Simulation summary

1. a-SiO2 slab with 4.1 surface OH per nm², tricarbonyl(trimethylenemethane)ruthenium adsorbed on a full inhibitor layer of CF3COOH (bound by CF3COOH + OH* → C2O2F3* + H2O; 3.4 per nm²), 1.45 nm² periodic slab model: rev-vdW-DF2//r2SCAN+rVV10 (remark: not checked against measurements; one patch of a glass that a learned potential made; the slab has a lower form) E_ads of the molecule (negative = bound) -0.50 eV